Simulation summary

a free-standing (100) film of 6 cation layers cut from β (C2/m) Ga2O3 (indexed on a 12.2 × 3.0 × 5.8 Å cell, 2×1 cell, bare, doped with 2 N for O and 1 O vacancy per 35 Å² cell, dopants in the second cation layer) was studied in r²SCAN+rVV10 (remark: not checked against measurements), where its mean count of cations coordinating N equals 4, its mean N bond distance equals 1.920 Å, its average net Bader charge per N atom equals -1.58 e, its d_min(N–V_O) equals 4.06 Å, its distance between the two closest N atoms equals 3.07 Å and its shortest distance from O vacancy to N equals 2.28 Å. Within r²SCAN+rVV10, a free-standing (001) film of 6 cation layers cut from polar orthorhombic (Pca21) HfO2 (polar axis c, 1×2 cell, with 2 × (OH⁻ added on the positive face and H⁺ added on the negative face), doped with 2 N for O and 1 O vacancy per 52 Å² cell, dopants in the middle layers) (remark: not checked against measurements; the doped film is only metastable) is found to have a mean count of cations coordinating N of 3.5, a mean N bond distance of 2.100 Å, an average net Bader charge per N atom of -1.67 e, a distance between the two closest N atoms of 4.20 Å, a d_min(N–V_O) of 3.52 Å and an average bond vector change in regions remote from the dopants of 0.06 Å.